RPBE gives Sc$_3$V$_2$Si$_3$ (space group #193) (compare: elements) a RPBE band gap of 0.00 eV.
r²SCAN+rVV10 gives half-Heusler TiPdSn a rigidity modulus of 54 GPa and a modulus of elasticity in tension of 144 GPa.